First-principles data

[DFT (PBEsol)] KNaCs2Se2 [P4mm]: hole mass (harmonic mean over directions) = 1.579 m_e, median energy of the optical transitions = 4.648 eV